Calculated properties

[PBEsol] Mg₅Zr₄, (101) surface slab, ~8 Å slab cut parallel to {103} of the tetragonal parent structure, with In occupying the outermost Mg sites: electron work function = 4.0 eV
[optPBE-vdW] (101̄1) PtPd₂Te₆ surface (R3̄), film 11.3 angstroms in thickness: electron work function = 5.0 eV
[PBEsol] (112̄0) MnRhAs surface (P6₃mc), film 6.0 angstroms in thickness: electron work function = 4.6 eV
[r2SCAN] Ca2Sc2Sb2P (I4/mmm), (100) surface, 4.8 Å film: electron work function = 2.9 eV
[r2SCAN] (110) TaMn₄Al₃ surface (P4/mmm), film 10.6 angstroms in thickness: electron work function = 4.6 eV
[HISS] Ag2Te3 (Immm), (001) surface, 5.0 Å film: electron work function = 5.8 eV
[LDA] (100) LaIrRhSnP surface (P4/nmm), film 4.1 angstroms in thickness: electron work function = 4.3 eV
[PBEsol] TiTaO4 (P2/c), (010) surface, 11.3 Å film: electron work function = 4.1 eV
[MS1] Sr₂BiF₂, (101) surface slab, thickness ≈ 8 Å, indices referred to the ordered cell (remark: doubtful): electron work function = 2.0 eV
[r2SCAN] (100) ordered InAs₀.₄Sb₀.₆ surface (C2/m), film 11.9 angstroms in thickness: electron work function = 4.4 eV
[HSE06] Pt4Cu5 (I4/mmm), (001) surface, 7.6 Å film: electron work function = 5.2 eV
[LDA] (110) Hf₂FeIn surface (P4/mmm), film 10.7 angstroms in thickness: electron work function = 4.3 eV